Computed values

Task: estimate the PBEsol result for CoPd (Cmmm) (-1% uniaxial strain along [001]).
Answer: net magnetic moment μ 1.08 μB/atom
In the lab, unstrained CoPd (Fm-3m) shows a saturation moment per atom of 1.16 μB (extrapolated to 0 K and infinite field, magnetic induction).

Q: What does rSCAN give for CsCl-type NiMn?
A: The net magnetic moment μ is 2.34 μB/atom.